DFT results

When Zr on Si's site next to interstitial H in α-quartz SiO2 [P3221] (charge 0, spin 1/2, about C1 symmetry, nucleus: H with 1 O at 0.98 Å, part of the defect, 2.86 Å from the atom with the most spin) is calculated with PBEsol on HSE06 geometries (remark: this charge is never the stable one), the isotropic hyperfine constant a of the ¹H nucleus is 61.1 MHz, the ¹H dipolar hyperfine coupling T (A∥ = a_iso + 2T) is 2.01 MHz and the net spin within the atom's Voronoi cell is 0.027 electrons.